1. bare W(110) slab, reaction Hf(NMe2)4 → Hf(NMe2)3* + NMe2* (Hf(NMe2)4 = tetrakis(dimethylamido)hafnium) at a full inhibitor layer of phenylphosphonic acid (bound by PhPO3H2 → PC6H6O3* + ½ H2; 2.0 per nm²), 1.48 nm² cell: optB88-vdW//r²SCAN+rVV10 (remark: not checked against measurements; from a constrained structure, not a true saddle) transition-state energy (relative to the separated reactants) 1.41 eV, activation barrier (from the adsorbed state) 2.53 eV, shift of the transition-state energy by the inhibitor (inhibited less uninhibited surface, each at its best site) 4.37 eV